DFT results

r²SCAN+rVV10 predicts that I4/mmm tungsten disilicide (001) on a R-3m LiPb(10-11) substrate has a work of separation of 1.64 J/m², a shortest distance across of 2.70 Å and a contact potential of 0.561 eV.
r²SCAN+rVV10 predicts that R-3m SrZrN2(10-14) on P-3m1 Tm2O2S(0001) has a work of separation of 1.14 J/m², a shortest distance across of 2.29 Å and an interface dipole of -1.27 eV.
r²SCAN+rVV10 predicts that R-3m thallium bismuth telluride (0001) on a P-6m2 indium monoselenide (0001) substrate has a work of separation of 0.184 J/m², a shortest distance across of 3.25 Å and an interface dipole of -0.207 eV.
r²SCAN+rVV10 predicts that Pa-3 cobalt disulfide (100) on an I41/amd BaCu2O2(001) substrate has a shortest distance across of 2.18 Å and an interface dipole of 1.53 eV.
HSE06 with spin–orbit coupling predicts that the junction between AlGaN (18.75% Al) and aluminum nitride grown on In0.125Al0.875N(10−10) (remark: this method failed a lab check: barrier for holes) has a hole barrier from the first layer into the second of 0.734 eV.
DFT (r2SCAN) predicts that the (102) surface of TiMo7 in P4/mmm has a surface energy of 3.13 J/m2.
DFT (r2SCAN) predicts that rhombohedral CaCdC2O6 in R-3, No. 148 has a volume of 11.9 Å³/atom.
r²SCAN+rVV10 with HSE06 band edges predicts that I41/a calcium tungstate (001) covered by P63/mmc lithium phosphide (0001) has a valence offset (film less substrate) of 4.65 eV and a conduction offset (film less substrate) of 0.353 eV.
r²SCAN+rVV10 predicts that Fd-3m MgAl2O4(110) on Pnma CaSnO3(001) has a work of separation of 2.69 J/m², a shortest distance across of 1.79 Å and an interface dipole of 0.398 eV.
r²SCAN+rVV10 gives P21/m hafnium tritelluride (001) on a C2/m arsenic telluride (201) substrate a shortest distance across of 3.50 Å and an interface dipole of 0.201 eV.
r²SCAN+rVV10 predicts that Pnma Ni2Si(100) on Fm-3m Rh(110) has a work of separation of 4.99 J/m², a shortest distance across of 2.30 Å and a contact potential of 0.275 eV.
HSE06 with spin–orbit coupling predicts that the junction between gallium arsenide and Al0.875Ga0.125As0.5625P0.4375 grown on GaAs(001) has an electron barrier from the first layer into the second of -0.0527 eV, a hole barrier from the first layer into the second of 0.650 eV, a calculated first layer's gap of 1.30 eV and a calculated second layer's gap of 1.90 eV.
r²SCAN+rVV10 with HSE06 band edges predicts that Fm-3m Cs2SnCl6(111) on P63/mmc MoTe2(0001) has a valence offset (film less substrate) of -2.71 eV and a conduction offset (film less substrate) of -0.00212 eV.
r²SCAN+rVV10 predicts that P2/c gadolinium tantalate (001) on a P43212 silica(001) substrate has a shortest distance across of 1.61 Å.
r²SCAN+rVV10 with HSE06 band edges predicts that F-43m BeS(111)A on P63/mmc MoTe2(0001), fit 2 has a valence offset (film less substrate) of -0.716 eV and a conduction offset (film less substrate) of 2.15 eV.
r²SCAN+rVV10 gives I4/mmm VNi3(001) on an I41/amd indium sulfide (001) substrate (remark: this method failed a lab check: work of separation) a work of separation of 2.31 J/m².